DFT results

We ran DFT-r2SCAN on Y2CoIr2Pd (C2/m, monoclinic) (remark: not the ground state) and found that its ⟨dNN⟩ (Pd site, 12-fold coordination) is 2.887 Å.
When C4H12F4O2S2Sn2 (P-1) is calculated with SevenNet-0+D3(BJ) (machine-learned potential), the E_f is -0.8 eV per atom.
When Mn3Fe2Ni (P3m1) is calculated with AM05, the density of states within about 0.2 eV of the Fermi energy is 1.581 states/eV per atom, the spin polarization near the Fermi level is -9.42 % and the largest on-site spin moment is 2.974 Bohr magnetons.
We ran DFT-PBEsol on Cd3Mg2Se4Te (Imm2, orthorhombic) and found that its E_f is -0.8 eV per atom.
We ran vdW-DF-cx on Ba2Pb4HfO8 (I4/mmm, tetragonal) (remark: doubtful: it includes the strain energy of another functional's geometry) and found that its E_f is -2.1 eV per atom.
We ran GW (G0W0@r²SCAN) on Hf2Te3SCl4 (Cm, monoclinic) and found that its theoretical bandgap is 1.8 eV.
When pyrite-type MnTe2 is calculated with SCAN+rVV10, the density of states within about 0.4 eV of the Fermi energy is 0.421 states/eV per atom, the largest on-site spin moment is 4.382 Bohr magnetons and the total energy with respect to the R-3m structure is 73.49 meV atom⁻¹. Measurements on it find an ordered moment of 5 μB (cubic, for Mn, 4.2 K).
When Fe5CoPd2Ni2 (P4/mmm, tetragonal) (-2% biaxial strain parallel to (001)) is calculated with DFT-PBEsol, the lattice strain Δd/d0 of the (001) planes is 2.680 %.